Computed values

At the r2SCAN level, BaAu2Zn2 (I4/mmm) shows a modulus of elasticity in shear of 14.6 GPa, a Young's modulus of elasticity of 40.8 GPa, a Poisson ratio of 0.39, a crystal density of 9.62 g/cm³, a bulk modulus of 62.7 GPa and an A^U of 1.4.
According to HSE06, La2CuTiS5 (Cmc21) has a calculated direct gap Eg^dir of 1.51 eV.
At the HSE06 level, Sb3SeBr4Cl3 (No. 156) shows a calculated direct gap Eg^dir of 2.78 eV, a calculated Eg^SOC of 2.31 eV and a calculated direct gap Eg,dir with spin-orbit coupling included of 2.63 eV.
According to r2SCAN, In5Te (No. 65) has a C_abs/V of a small sphere in water (400–700 nm) of 8.6 μm²/μm³ and a C_abs/V of a small sphere in water (700–1350 nm) of 2.1 μm²/μm³.
According to r2SCAN, ScMgIrCu (No. 216) has an interband part of Im ε(ω) at a photon energy of 3 eV of 11 and an interband part of Im ε(ω) at a photon energy of 5 eV of 12.
According to GW (G0W0@r²SCAN), Th(NO3)2(OH)2·2H2O (No. 15) has a calculated direct gap Eg^dir of 7.38 eV, a quasi-particle pole strength at the valence band top of 0.79, a CBM quasiparticle weight Z of 0.81, a calculated Eg^SOC of 7.37 eV and a calculated direct gap Eg,dir with spin-orbit coupling included of 7.37 eV.
At the r²SCAN+rVV10 shifted to the HSE06 gap level, In2GaBr3 (Immm) shows a calculated optical absorption onset relative to Eg of 0.11 eV, a direct absorption onset at α = 10 μm⁻¹ of 2.77 eV, a coefficient of direct absorption for 589 nm light of 4.7 per μm and an ideal solar cell efficiency for a 0.5 μm thick absorber with direct absorption only of 26.8 %.
At the r²SCAN shifted to the HSE06 gap level, CaRhIrP2 (No. 154) shows a calculated optical absorption onset relative to Eg of 0.05 eV, a direct absorption onset at α = 10 μm⁻¹ of 0.86 eV, a coefficient of direct absorption for 589 nm light of 61 per μm and an ideal solar cell efficiency for a 0.5 μm thick absorber with direct absorption only of 21.3 %.
According to r²SCAN+rVV10, C10H14Cl6Ga2S2 (No. 15) has a ΔHf of -0.41 eV atom⁻¹.
According to r²SCAN+U shifted to the HSE06 gap, Zn2V4O9 (No. 2) has a RI (long-wavelength limit) of 3.20, a clamped-ion dielectric permittivity ε(∞) of 10.3, a refractive index at 589 nm of 1.98, a birefringence Δn at long wavelengths of 0.859, a birefringence (λ = 589 nm) of 0.646 and a direct absorption onset at α = 1 μm⁻¹ of 0.70 eV.
At the r2SCAN level, Ti3WMo2B4 (Amm2) shows a smallest boron–boron separation d_min of 1.83 angstrom, a shortest Mo–B bond length of 2.36 angstrom, a shortest Ti–B bond length of 2.36 angstrom and a shortest W–B bond length of 2.36 angstrom.
At the r2SCAN level, CeFe2Al10 (Cmcm) shows an average Bader charge of Ce of 1.21 e, an average Bader charge of Fe of -3.07 e and an average Bader charge of Al of 0.49 e.
According to r2SCAN, Ca3Ag2Ga4 (No. 12) has a Vzz at the Ag nucleus of 16.0 ×10²¹ V/m² and an EFG asymmetry (Ag) of 0.07.
At the r²SCAN + SOC level, LiBO2 (I-42d) shows a hole-band spin splitting of 0.00 meV and a spin splitting ΔCB of 0.00 meV.
According to r²SCAN+U, V2O3F3 (No. 1) has a highest spin moment in any atom-centred sphere of 0.76 μB.
According to r2SCAN, NbIr (P21/m) has a second-order elastic constant C44 of 80.4 GPa, a second-order elastic constant C55 of 47.2 GPa, a second-order elastic constant C66 of 111 GPa, a second-order elastic constant C15 of 30.4 GPa, a second-order elastic constant C25 of 8.6 GPa and a second-order elastic constant C35 of 36.4 GPa.
According to r2SCAN, α-Na2CuP2O7 has a formation energy relative to the convex hull of 6 meV/atom, an E_coh of 4.89 eV atom⁻¹ and a crystal density of 3.13 g/cm³.
At the r²SCAN+rVV10 shifted to the HSE06 gap level, RbScPo2 (No. 166) shows a refractive index perpendicular to the c axis at 589 nm of 3.90 and a real part of the refractive index for E ∥ c at 589 nm of 2.99.
According to r2SCAN, indium(III) oxide (In2O3) (No. 12) has an effective mass of electrons along the crystallographic b axis of 0.21 m₀ and an effective electron mass m*e (⊥ to that direction) of 0.19 m₀. Measurements on In2O3 (Ia-3) find an electron mass of 0.3 m_e (density-of-states).
According to r²SCAN+U, Tl2MnCrF6 (I4/mmm) has a net magnetic moment μ of 0.00 μB/atom.
According to r²SCAN+U, CsNpV2O8 (C2/m) has a ΔHf of -2.63 eV atom⁻¹.
According to GW (G0W0@r²SCAN), LiPrO2 (P21/c) (remark: 4f levels left out) has a calculated electronic band gap of 5.72 eV.
At the r²SCAN+rVV10 level, Ga4Bi3As (No. 215) shows an average Bader charge of Ga of 0.39 e, an average Bader charge of Bi of -0.29 e and an average Bader charge of As of -0.68 e.
According to r2SCAN, Ba2HoPaO6 (No. 225) has a volume per atom of 16.9 Å³/atom.